First-principles data

Crystal, System, Functional, Remark, Quadrupole coupling C_Q of ⁶⁷Zn [MHz]
amorphous 1:3:6 indium-gallium-zinc oxide, "Zn atom (bonded to 4 O at 1.98 to 2.08 Å), defect-free, quenched sample 3", HSE06 on r2SCAN geometries, such values missed their lab check; a learned potential made the glass, -19.0